Computed values

When neutral V(O) (site 1 of 3) in GeO5SrZr (C2/c) (32-atom cell, chemical potentials of the pure elements) is calculated with HSE (remark: doubtful: it includes the strain energy of another functional's geometry), the formation energy is 7.03 eV. When neutral As(In) (next to 4 P) in AsGaIn4P4 (I-4m2) (30-atom supercell) is calculated with r²SCAN, the mean outward shift of the defect site's first shell of neighbours is -0.004 Å and the largest shift of a host atom is 0.017 Å. When AuLa2Ni2 (Cmmm) is calculated with r²SCAN, the lattice constant a is 3.970 Å, the lattice constant b is 13.93 Å and the lattice constant c is 3.875 Å. When BiCsHIn (P3m1) is calculated with HSE, the lattice constant a is 4.785 Å, the lattice constant c is 6.827 Å, the density is 5.614 g/cm³, the mean distance to the nearest neighbour is 2.389 Å and the shortest distance between two atoms is 1.829 Å.